Q: What does optB88-vdW//r²SCAN+rVV10 give for bis(N,N'-diisopropylacetamidinato)manganese adsorbed on a full inhibitor layer of (dimethylamino)trimethylsilane (bound by SiMe3(NMe2) + H* → SiC3H9* + C2H7N; 2.8 per nm²), less one molecule per cell, on amorphous SiO2 with 4.1 OH/nm² (in-plane cell area 1.45 nm²) (remark: not checked against measurements; crowded by its periodic images; one patch of a glass that a learned potential made; the slab has a lower form)?
A: The molecular adsorption energy (negative if bound) is -1.32 eV.

Q: What does optB88-vdW//r²SCAN+rVV10 give for Mo(CO)6 adsorbed on a full inhibitor layer of methanethiol (bound by MeSH → CH3S* + ½ H2; 6.2 per nm²) on bare TiN(100) (1.78 nm² cell) (remark: not checked against measurements)?
A: The molecular adsorption energy (negative if bound) is -0.51 eV.